Computed values

Q: What does spin-polarized r2SCAN+rVV10 on geometries relaxed without spin give for the TiN/o-ZrO₂/TiN stack in short circuit ((001)-oriented Pca2_1 film, Ti-terminated (111) electrodes) (8 cation planes thick, rock-salt TiN strained to fit the film, abrupt single-domain model, polarization counted from cubic fluorite, with 1/2 O removed and 1/2 F added for each outermost cation at its top interface, polarized away from the top interface) (remark: the same calculation in HSE06 missed its lab check; a band edge is near the Fermi level in r2SCAN+rVV10, so carriers may spill into the film; electrons in the film probably pin an interface's barrier)?
A: The n-type SBH (polarization away from the interface) is 0.77 eV, the electron Schottky barrier height with polarization pointing toward the interface is 0.24 eV, the Schottky barrier for holes ΦBp (P away from the contact) is 3.67 eV and the p-type Schottky barrier with polarisation pointing towards the interface is 4.19 eV.

Q: What does PBEsol on r2SCAN geometries give for one impact of a neutral 5 eV H atom on reconstructed, unterminated β-Si₃N₄(0001) slab (impacting along the normal, in-plane distances 1.78 Å from N (0.8 Å below the top) and 0.46 Å from Si (1.9 Å below the top), at 0 K, when the force on the projectile peaks) (remark: not checked against measurements; one trajectory, not a mean)?
A: The E_pot relative to the resting slab plus the isolated projectile is 4.00 eV.

Q: What does DFT (r2SCAN) give for a Na dopant on an In site in rhombohedral indium gallium zinc oxide (R3m) (ordered structure, neutral charge state)?
A: The d_Na–O (2 nearest O) is 2.20 angstrom, the Na–O stretching force constant for the 2 nearest O neighbors is 3.2 eV/Å², the distance from Na to each of its 3rd to 4th closest O neighbors is 2.25 angstrom, the k_stretch(Na–O) for the 3rd–4th nearest O is 2.4 eV/Å², the interatomic distance r(Na–O) to the 5th closest O atom is 2.35 angstrom and the spring constant along the line from sodium to the 5th closest oxygen atom is 1.1 eV/Å².

Task: estimate the r2SCAN ΔSCF on r2SCAN+rVV10 geometries result for a Ti atom (in C9H21O3Ti; bonded to 3 O, and to 2 O of the surface) of reacted Ti(OiPr)4 (split into C9H21O3Ti (on Mo and O) and C3H7O (on Mo)) on Mo(110)-(2×1) with 0.5 ML of O in threefold hollow sites (adsorbate coverage of 0.55 per nm²) (remark: its lab check passed, but had no case like this; its calibration, in a metal, may not carry over; other products may be lower; less sure for a transition metal in a compound).
Answer: BE(Ti 2p3/2) relative to the Fermi edge with single-line experimental calibration 456.20 eV

Task: estimate the HSE06 on r2SCAN geometries result for an O atom (bonded to 2 Ga and 1 Zn at 1.84 to 1.93 Å) in amorphous Ga-Zn oxide (Ga:Zn = 2:1) (defect-free, quenched sample 5) (remark: such values missed their lab check; a learned potential made the glass).
Answer: ¹⁷O quadrupole coupling constant (C_Q) 4.58 MHz

Q: What does DFT (r2SCAN) give for rhombohedral germanium telluride (R3m) (polar rhombohedral structure, in compression along [0001], other stresses relaxed) (remark: past the first instability in r2SCAN)?
A: The ε_trans (⊥ load, ⊥ [2-1-10]) at ε_axial = −20% is 6.0 %, the ε_trans (⊥ load, ⊥ [2-1-10]) at ε_axial = −22% is 6.9 %, the ε_trans (⊥ load, ⊥ [2-1-10]) at ε_axial = −24% is 7.8 %, the ε_trans (⊥ load, ⊥ [2-1-10]) at ε_axial = −26% is 8.8 %, the ε_trans (⊥ load, ⊥ [2-1-10]) at ε_axial = −28% is 9.8 % and the ε_trans (⊥ load, ⊥ [2-1-10]) at ε_axial = −30% is 10.9 %.

Q: What does r2SCAN on r2SCAN+rVV10 geometries give for a Co atom (in C11H10Co2O5; bonded to 4 C, and to 3 Al of the surface) of the adsorbed product of the step CCTBA → CO* + C11H10Co2O5* (CCTBA dissociates at its Co-C bond) on bare Al(111) (coverage 0.91 per nm²) (remark: the product may have lower forms)?
A: The Q_Bader of Co (ground state) is 0.19 e, the Bader charge on core-ionised Co, counting the hole's positive charge is 0.20 e and the adsorbate Bader electron gain in the core-hole state (overstates charge transfer) is 0.74.

Q: What does DFT (LDA) give for SnSSe stacked AbC BaC on a HfSe₂ layer, its S side down and Se side up (S-Sn-Se) (anion positions in capital letters, lowest plane first, strained to remove the lattice mismatch) (remark: not checked against measurements; rough, as the gap is nearly or fully closed)?
A: The E − E(AbC AcB) is 14.25 meV per unit cell, the interlayer gap Δz between the interfacial atomic planes is 2.900 angstrom, the ΔV (top vacuum − bottom vacuum) is 119.9 mV, the interlayer shear mode of rigid layers is 13.4 cm^-1 and the ω_LBM (rigid layers) is 29.8 cm^-1.

Task: estimate the harmonic transition-state theory on optB88-vdW//rev-vdW-DF2 result for the reaction Mo((CH3)3CN)2(N(CH3)2)2* → Mo(CH3C(CH2)(CH3)N)((CH3)3CN)(N(CH3)2)2* + H* on Si-terminated tetragonal MoSi2(112) precovered with 19.4 Mo per nm² (1.65 nm² cell) (remark: the same calculation in rev-vdW-DF2 missed its lab check on clean surfaces' barriers; an adsorbed state may be short-lived; may be too fast, as any rise to the separated fragments isn't counted).
Answer: log10 of the forward rate constant in s⁻¹ at 200 °C 7.7, log10 of the forward rate constant in s⁻¹ at 300 °C 8.7 and log10 of the forward rate constant in s⁻¹ at 400 °C 9.4

Q: What does rev-vdW-DF2 give for the band of the symmetric Si-C stretch of CH3 bonded to Si (mixed with the symmetric Si-O stretch of O bonded to two Si; one mode per cell) at the reacting site before the step O-SiMe3* + ZrCp(NMe2)3 → O-Zr(C5H5)(NMe2)2* + SiMe3(NMe2) (earlier: SiMe3(NMe2) binds at O-H and loses NMe2 as HNMe2) on α-cristobalite SiO2(101) with 4.9 single silanols per nm² (1.6 nm² cell) (remark: such values missed their lab check in r2SCAN+rVV10; less sure, as it couples to atoms that were held)?
A: The harmonic frequency ω is 579 cm^-1.

Q: What does r2SCAN+rVV10 give for individual Zn atom on a free-standing 1H-MoSe₂ monolayer in which O occupies one Se site of the upper Se plane (deposited from above, final relaxed position) (remark: this method missed its lab check)?
A: The signed height from the midplane of the layer, positive above is 3.34 angstrom.

Q: What does ωB97M-V//ωB97X-D3(BJ) give for gaseous Mo(PH3) (name: (phosphine)molybdenum)?
A: The Mo 5s character of the excess-electron orbital in the fragmented anion is 94 %, the excess-electron orbital weight outside the occupied shells of the isolated atoms (dissociated anion) is 4 % and the r.m.s. radius of the captured electron's orbital in the anion after dissociation is 2.9 angstrom.

Q: What does binary-encounter-Bethe (BEB) theory on G0W0 levels//ωB97X-D3(BJ) give for gaseous NbOCl3 (name: trichlorooxoniobium) (remark: not checked against measurements)?
A: The peak electron-impact TICS is 15.2 Å² and the electron energy E_max at peak ionization cross section is 76 eV.

Q: What does PBEsol on HSE06 geometries give for a Ta dopant on a Zr site neighboring a La dopant on a Zr site in baddeleyite (zirconia) (charge -1, spin 1/2, about C1 symmetry, nucleus: Ta with 7 O at 1.99 to 2.25 Å, part of the defect and with the most spin)?
A: The spin-up minus spin-down electron count in the atom's Voronoi cell is 0.468 electrons.

Q: What does r2SCAN+rVV10 give for iron cluster (n = 4) on a monolayer MoSe₂ support (most favorable stacked or standing-up configuration)?
A: The smallest Fe-Fe separation within the cluster is 2.25 angstrom, the shortest interatomic distance to Se in the surface is 2.27 angstrom, the Q_Bader of the cluster is 1.19 e, the Hirshfeld net spin population N↑ − N↓ of the cluster is 11.0 μB and the adhesion energy relative to the free cluster frozen in its supported geometry (positive = bound) is 2.63 eV.

Q: What does r2SCAN+rVV10 give for In-doped wurtzite GaN with In on 16.7% of cation sites (biaxially strained (+1%) (0001) film, single Ga₄₀In₈N₄₈ SQS, coherent polarization reversal through the layered hexagonal phase) (remark: this method missed its lab check; real films switch at far lower fields)?
A: The intrinsic coercive field from max. dE/dP along the path, forward switching is 40.5 MV/cm and the Ec,int from the path's maximum slope, backward direction is 40.3 MV/cm.

Task: estimate the hybrid DFT (HSE06) result for a La dopant on a Hf site in ferroelectric orthorhombic hafnium oxide (charge +2, spin 3/2, about C1 symmetry, nucleus: O with 1 O at 2.08 Å and 4 Hf at 2.20 to 2.32 Å, 6.33 Å from the atom with the most spin) (remark: a lower, rearranged state exists; the ground state is unsure; the defect's images may have set the spin's place; the electron may be partly the host's own).
Answer: l = 1 component of the spin population in the atom's PAW sphere 0.340 electrons

Q: What does PBEsol on HSE06 geometries give for a Mg dopant on a Si site neighboring a Cl dopant on a C site in 4H-silicon carbide (4H polytype, charge 0, spin 1/2, on the hexagonal site of C and the quasi-cubic site of Si, about C1 symmetry, nucleus: Si with 3 C at 1.83 Å, 1 Cl at 2.47 Å and 3 Si at 2.61 to 2.64 Å, with the most spin) (remark: the isotropic part lacks core polarization)?
A: The ²⁹Si Fermi contact term is -80.9 MHz and the ²⁹Si anisotropic hyperfine parameter b (with A∥ = a + 2b) is -40.0 MHz.

Task: estimate the r2SCAN+rVV10 result for the reaction SiH2(NEt2)2 → SiH2(NEt2)* + NEt2* (dissociative adsorption) on clean ZnO(10-10) (wurtzite) (1.34 nm² surface cell) (remark: this method missed its lab check on barriers; a higher saddle may lie on the way; crowded by its periodic images; the saddle may be that of another motion).
Answer: energy barrier measured from the adsorbed state 1.09 eV, relative energy of the transition state (zero = separated reactants) -2.04 eV and reverse activation barrier Ea(rev) 0.01 eV

Q: What does r2SCAN with half a core hole give for an O atom (of a hydroxyl; neighbours Ga at 1.92 Å (which has 5 O), In at 2.18 Å (5 O); H at 0.980 Å; 0.98 Å from the defect) at interstitial H (charge +1; as a hydroxyl; nearest metals Ga at 2.5 Å, In at 2.6 Å, Zn at 2.7 Å, Ga at 2.9 Å and Ga at 3.3 Å) in amorphous In-Ga-Zn oxide (In:Ga:Zn = 1:3:2) (remark: such values missed their lab check; a learned potential made the glass)?
A: The O K-edge XANES onset shift (same atom, with defect minus without) is 2.12 eV and the O K-edge XAS spectral centroid relative to that of the same atom in the absence of the defect is 1.09 eV.

Task: estimate the CCSD(T)//ωB97X-D3(BJ) result for the EI fragmentation CHF₂CF₂CHF₂ + e⁻ → [CHF₂]⁺ + CHF₂CF₂ + 2e⁻ (gas phase) (parent molecule: 1,1,2,2,3,3-hexafluoropropane).
Answer: Eth (thermochemical, 0 K) 12.68 eV

Q: What does HSE06 on r2SCAN geometries give for a Zn atom (bonded to 4 O; 3.04 Å from the defect) at an O vacancy holding one H (charge -1; as H on metal; the missing O was bonded to 2 Ga and 1 Zn; nearest metals Ga at 1.7 Å, Ga at 2.0 Å, Zn at 2.2 Å, Ga at 3.6 Å and Ga at 3.6 Å) in a-GaZnO (Ga:Zn = 1:1) (remark: such values missed their lab check; a learned potential made the glass; metals trap two of the electrons)?
A: The zinc-67 quadrupolar coupling C_Q is 30.3 MHz.

Task: estimate the HSE06 on r2SCAN geometries result for an O atom (bonded to 3 Ga; 1.56 Å from the defect) at interstitial H (charge +1; as a hydroxyl; nearest metals Ga at 2.4 Å, Zn at 2.5 Å, Zn at 2.5 Å, Ga at 2.6 Å and Ga at 2.8 Å) in a-GaZnO (Ga:Zn = 5:1) (remark: such values missed their lab check; a learned potential made the glass; the sign means little, as η is near 1).
Answer: ¹⁷O quadrupole coupling constant (C_Q) -3.95 MHz

Task: estimate the hybrid DFT (HSE06) result for O-vacancy defect near the interface between HfSiO₄ and Si(001) (interface 2: lower (001) Si face in contact with HfSiO₄, site 0.7 Å inside a-HfSiO₄, coordinated by 2 Hf + 1 Si) (remark: one site in one model; one charge is only metastable; this method missed its lab check; includes rebonding).
Answer: configuration coordinate displacement ΔQ for the +1/0 transition 11.8 amu^½ Å